clean monoclinic HfO<sub>2</sub>(-111) surface, one impact of a neutral 75 eV Ar atom, incident along the normal, aimed at a point 0.1 Å from the highest Hf atom, on a line that passes 1.69 Å from O at the top and 0.10 Å from Hf 0.9 Å below the top, slab at 0 K, at the moment of the greatest force on the projectile by DFT-r2SCAN (remark: not checked against measurements; the pseudopotentials make the closest collision's repulsion too high; one trajectory, not a mean) → E<sub>pot</sub> relative to the resting slab plus the isolated projectile 62.11 eV
(0001) surface of graphite, one impact of a neutral 5 eV Ar atom, incident at 60° from the normal, on a line that passes 1.80 Å from C at the top and 0.95 Å from C at the top, slab at 0 K, at the moment of the greatest force on the projectile by r2SCAN+rVV10 on r2SCAN geometries (remark: not checked against measurements; one trajectory, not a mean) → E<sub>pot</sub> relative to the resting slab plus the isolated projectile 0.76 eV
initially clean buckled-dimer Si(100)-p(2×2) with 10.2 Cl atoms added per nm², one impact of a neutral 25 eV Ar atom, incident along the normal, aimed at a point 0.1 Å from the middle of the widest gap between the top atoms, on a line that passes 0.29 Å from Cl 1.1 Å below the top and 0.60 Å from Si 3.0 Å below the top, slab at 0 K, at the moment of the greatest force on the projectile by RPBE on r2SCAN geometries (remark: not checked against measurements; one trajectory, not a mean) → E<sub>pot</sub> relative to the resting slab plus the isolated projectile 13.28 eV
bare W(100), one impact of a neutral 8 eV He atom, incident along the normal, on a line that passes 0.19 Å from W 1.5 Å below the top and 0.21 Å from W 4.7 Å below the top, slab at 0 K, at the moment of the greatest force on the projectile by r2SCAN+rVV10 on r2SCAN geometries (remark: not checked against measurements; one trajectory, not a mean) → E<sub>pot</sub> relative to the resting slab plus the isolated projectile 7.29 eV
Pt(111) without adsorbates, one impact of a neutral 6.8 eV Xe atom, incident at 30° from the normal, on a line that passes 0.92 Å from Pt at the top and 1.86 Å from Pt at the top, slab at 0 K, at the moment of the greatest force on the projectile by DFT-r2SCAN (remark: not checked against measurements; one trajectory, not a mean) → E<sub>pot</sub> relative to the resting slab plus the isolated projectile 3.85 eV